Computed values

r2SCAN+rVV10 predicts that YAgSn2Se4 [P2/m] has a nearest neighbours (Y–Se) of 2.87 Å, a nearest neighbours (Ag–Se) of 2.89 Å and a nearest neighbours (Sn–Se) of 2.97 Å.